Calculated properties

At the HSE06 level, a silicon vacancy (V_Si) in the vicinity of the Si(001)-Si2N2O interface (2.1 Å into the Si from interface 2, Si coordination 4) (remark: one site in one model; this method missed its lab check) shows an isotropic hyperfine coupling constant A_iso of the 29Si nucleus with the most spin density, charge state +1 of -221.0 MHz. According to HSE06, interstitial oxygen near the interface between HfO2 and Si(001) (0.6 Å deep on the Si side of interface 2, lower Si(001)/HfO2, 2 Si bonds at q = +2, 2 Si bonds at q = 0) (remark: one site in one model; this method missed its lab check) has an isotropic hyperfine coupling constant A_iso of the 29Si nucleus with the most spin density, charge state +1 of -336.6 MHz.